crystal & space group & system & method & remark & surface energy per unit area [J/m^2] & measured \\
\hline
thallium indium disulfide-II (112̄0) surface & - & thickness t = 7.7 Å & PET-MAD-S 1.6 (machine-learned potential) & - & 0.31 & - \\
monoclinic gallium oxide (100) surface & - & thickness t = 18.2 Å & SevenNet-0 (machine-learned potential) & - & 0.46 & - \\
tetragonal ZrTi₄N₅ (001) surface & I4/m & thickness t = 6.4 Å & PET-OMat-S (machine-learned potential) & - & 1.05 & - \\
hexagonal TaInS₂ (112̄0) surface & P6̄m2 & thickness t = 10.0 Å & PET-MAD-S 1.6 (machine-learned potential) & - & 1.02 & - \\
tetragonal LaIrP (110) surface & I4₁md & thickness t = 4.4 Å & PET-OMat-S (machine-learned potential) & - & 1.01 & - \\
gallium antimonide-I (110) surface & - & thickness t = 8.8 Å & r2SCAN+D4 & - & 0.66 & - \\
alpha-PbO2-type GeO2 & Pbcn & (001) surface, 9.7 Å film & SevenNet-0 (machine-learned potential) & - & 1.00 & - \\
wurtzite AlAs & P63mc & (11-20) surface, 10.0 Å film & PET-OMAD-S (machine-learned potential) & - & 0.72 & - \\
V2CAs & P63/mmc & (11-20) surface, 7.7 Å film & DFT-r2SCAN & - & 2.33 & - \\
Pt2GeSi & Pmc21 & (010) surface, 6.0 Å film & PET-OMat-S (machine-learned potential) & - & 1.44 & - \\
L12 LuGa₃ (111) surface & - & thickness t = 7.2 Å & WC & doubtful: it includes the strain energy of another functional's geometry & 1.14 & - \\
β-Zn2V2O7 & C2/m & (110) surface, 10.1 Å film & PET-MAD-S 1.6 (machine-learned potential) & - & 0.48 & - \\
tetragonal LiAg (001) surface & I4₁/amd & thickness t = 6.0 Å & PBEsol+D3 & doubtful: it includes the strain energy of another functional's geometry & 1.09 & - \\
orthorhombic Ga₂Al₃Sb₅ (100) surface & Imm2 & thickness t = 4.4 Å & PET-OMat-S (machine-learned potential) & - & 0.43 & - \\
orthorhombic Ag2SO4 & Fddd & (001) surface, 6.1 Å film & MACE-MPA-0 (machine-learned potential) & - & 0.25 & - \\
tetragonal MoCoNiSi₆ (100) surface & I4mm & thickness t = 3.6 Å & DFT-PBE & - & 1.42 & - \\
orthorhombic W₃MoSi₈ (010) surface & Immm & thickness t = 7.9 Å & DFT-r2SCAN & doubtful: it includes the strain energy of another functional's geometry & 2.54 & - \\
MoPt2-type VPt₂ (010) surface & - & thickness t = 9.5 Å & MEAM (force field) & - & 2.70 & - \\
BaSi & Cmcm & (100) surface, 5.0 Å film & PET-OMat-S (machine-learned potential) & - & 0.49 & - \\
alpha-Zr & P63/mmc & (10-10) surface, 13.8 Å film & EAM (force field) & - & 1.54 & Zr (α (hcp), P63/mmc): mean surface energy 1.9 J/m² \\
rhombohedral GaAlSb₂ (112̄0) surface & R3m & thickness t = 11.0 Å & DFT-PBE & - & 0.51 & - \\
NaNbSeS & P-6m2 & (11-20) surface, 3.4 Å film & PET-MAD-S 1.6 (machine-learned potential) & - & 0.97 & - \\
corundum-type rhodium(III) oxide (0001) surface & - & thickness t = 6.9 Å & DFT-PBEsol & - & 1.52 & - \\
zinc-blende GaP & F-43m & (110) surface, 3.8 Å film & DFT-PBEsol & - & 0.70 & surface energy 1.9 J/m² (zinc-blende, (110) face) \\